Ni on the Sc site at the coincidence interface between Al3Sc(111) and O-terminated α-quartz SiO2(0001) (one solute atom per 0.87 nm², matched at 3:4 surface cells, rotated by 30°, SiO2 strained by 1.7% and 1.7%) was studied in RPBE (remark: not checked against measurements; an idealized interface, with no sites tried inside the SiO2; the partner has distorted; a lower structure may exist; the solute relaxes over 1 Å off that site), where its segregation energy at the most stable site, relative to a substitutional site in bulk Al3Sc (negative = favorable segregation) equals -0.91 eV.
Within DFT-r2SCAN, Ni replacing Al at the coincidence interface between Al3Sc(111) and Ti(0001) (substituting for Al 1.2 Å from the interface plane, one solute atom per 0.87 nm², matched at 1:4 surface cells, rotated by 0°, Ti strained by -1.6% and -1.6%) (remark: not checked against measurements; an idealized interface, with no sites tried inside the Ti) is found to have an impurity segregation energy with respect to a substitutional lattice site in bulk Al3Sc (negative if bound) of 0.54 eV.